According to r2SCAN+U, Y$_2$FeSbO$_7$ (space group Imma) has a formation energy per atom of -2.8 eV/atom. According to vdW-DF-cx, WMoTe$_4$ (space group Pmmn) has a formation energy per atom of -0.1 eV/atom.